Calculated properties

With HSE06 on r2SCAN geometries, we obtain for an O atom (bonded to 2 Ga and 1 Zn; 2.78 Å from the defect) at an O vacancy (charge +2; the missing O was bonded to 1 Ga and 2 Zn; nearest metals Zn at 2.0 Å, Zn at 2.0 Å, Ga at 2.6 Å, Ga at 2.9 Å and In at 3.7 Å) in amorphous InGaZnO4 (a-InGaZnO4) (remark: such values missed their lab check; a learned potential made the glass; includes a lasting rearrangement of the glass) a quadrupole coupling C_Q of ¹⁷O of 4.75 MHz.